Computed values

| crystal | space group | case | method | remark | conduction band minimum below the vacuum level [eV] | experiment |
|---|---|---|---|---|---|---|
| monoclinic ZrO2 | P21/c | (001) surface, 8.0 Å film | PBE | doubtful: a label or description may not fit the structure that was computed | 3.18 | ZrO2 (phase not stated): electron affinity = 2.5 eV |